DFT results

| formula | symmetry | system | method | remark | avg. transverse strain ε_T [%] |
|---|---|---|---|---|---|
| ordered CdS0.6Te0.4 | I-4m2 | -0.75% strain applied along the [001] axis | HSE06 | - | 0.294 |
| HgZn4STe4 | R3m | -0.5% strain applied along the [1-100] axis | r2SCAN | - | 0.148 |
| chalcopyrite silver gallium telluride | - | -2.25% strain applied along the [110] axis | HSE06 | - | 0.709 |
| V2In | I4/mmm | -1.5% uniaxial strain along [001] | r2SCAN | - | 0.393 |
| α-germanium telluride | - | +2% strain applied along the [11-20] axis | r2SCAN | - | -0.617 |
| chalcopyrite silver indium selenide | I-42d | -3% strain applied along the [110] axis | HSE06 | - | 1.046 |
| ZnHfN2 | P3m1 | +1.5% strain applied along the [0001] axis | r2SCAN | - | -0.263 |
| wurtzite boron phosphide | - | -0.8% strain applied along the [0001] axis | r2SCAN | - | 0.032 |
| rhombohedral Ca3SiO5 | R3m | +0.5% uniaxial strain along [0001] | r2SCAN | - | -0.104 |
| Co2NiAl | P4/mmm | -1% strain applied along the [110] axis | r2SCAN | - | 0.217 |
| akimotoite (magnesium metasilicate) | - | -1.5% strain applied along the [1-100] axis | r2SCAN | - | 0.364 |
| vanadium monoselenide (VSe) | P63/mmc | +1% strain applied along the [0001] axis | r2SCAN | not the ground state | -0.266 |
| CeFeGe3 | I4mm | -2% strain applied along the [001] axis | r2SCAN | - | 0.559 |
| VPbO2 | R-3m | +3% strain applied along the [1-100] axis | PBEsol | - | -1.278 |
| Bi2Te3-type indium(III) telluride | - | -2.4% strain applied along the [0001] axis | r2SCAN+D3(BJ) | - | 0.497 |
| 2H-tin disulfide | - | -3% strain applied along the [1-100] axis | r2SCAN+D3(BJ) | - | 0.810 |